MnNi6Ga in P4/mmm by DFT (LDA) → net magnetization 0.5 μ_B/atom
Ba2PbS3 in P-3m1 by PBEsol+D3(BJ) → E_form -1.9 eV atom⁻¹
Sr2In2Se5 in Ima2 by hybrid DFT (HSE06) → calculated E_g 0.8 eV
calcium carbide in I4/mmm, (110)-plane biaxial strain: -2.4% by WC → orientationally averaged effective hole mass (harmonic average) 1.985 m0
Hf5MoIr4 in P4/mmm by DFT (PBEsol) → E_form -0.7 eV atom⁻¹
NiRuF6 in P312 by DFT (PBEsol) → atomic volume 11 Å³/atom
yttrium pyrosilicate in P2_1/m, applied [001]–[010] shear of +2.25% by DFT (r2SCAN) → m_e* 0.49 m0
TaNb3P4 in Cm by DFT (r2SCAN) → E_form -1.1 eV atom⁻¹
TaNbWMo in P4_222 by PET-OMat-S (machine-learned potential) → E_form -0.1 eV atom⁻¹
Mo3WO12 in Cm by r2SCAN+rVV10 → E_form -2.1 eV atom⁻¹
TiWPt2Al4 in Pmm2 by EAM (force field) → wavenumber of the lowest-lying optical phonon at the Brillouin zone centre (negative if imaginary) 69.51 cm^-1
Ir2Si in Fm-3m by DFT (PBEsol) → atomic volume 15 Å³/atom
alpha-boron, uniaxial [11-20] strain of -1.6% by HSE03 (remark: doubtful) → m_e* 0.61 m0 [experiment: unstrained B (β-rhombohedral, R-3m): electron mass = 4.5 m_e]
Y2Pt3PdAl2 in P3m1 by vdW-DF2 → E_form -1.2 eV atom⁻¹
Cs4TiO4 in C2/m by DFT (r2SCAN) (remark: doubtful) → m_e* 2.11 m0
FePtAl2 in P4/mmm by DFT (r2SCAN) → θ_D from the mean sound velocity 452.5 K
RbK2Cu3Bi2 in R-3m by DFT (PBEsol) → atomic volume 29 Å³/atom
Sr2UCu2S5 in C2/m, applied [001]–[010] shear of +4.5% by optPBE-vdW → net magnetization 0.2 μ_B/atom
Zr3Pd3Al2Ga in Amm2 by DFT (PBEsol) → optical reflectivity at a wavelength of 589 nm 59.01 %, refractive index at 589 nm 3.446, k (589 nm) 3.722, refractive index at 193 nm 1.351, k (193 nm) 2.057
FePt2Pd in Pmmm, at the lattice parameters of FePt2Ni by DFT (PBEsol) → mean NN distance 2.614 Å, average distance from the Pd site to its 12 nearest neighbors 2.664 Å
ScSiSe3 in P-31m by DFT (LDA) (remark: doubtful) → orientationally averaged effective hole mass (harmonic average) 0.963 m0
C2N2O6S2 in C2/c, pressure: 6 GPa by r2SCAN+D4+SOC → m_e* 2.74 m0
TaW3Se7Te in P3m1 by rev-vdW-DF2 → atomic volume 22 Å³/atom
In5P4As in R-3m by DFT (PBEsol) → E_form 0.0 eV atom⁻¹